DFT results

compound & space group & method & result \\
\hline
Pt$_{2}$Ca$_{3}$Si$_{4}$ & C2/m & r2SCAN & calculated bandgap energy 0.00 eV \\
Mg2CoRhAs2 & Ibam & r2SCAN & ρλ product along the least favorable axis 36.9 ×10⁻¹⁶ Ω m² \\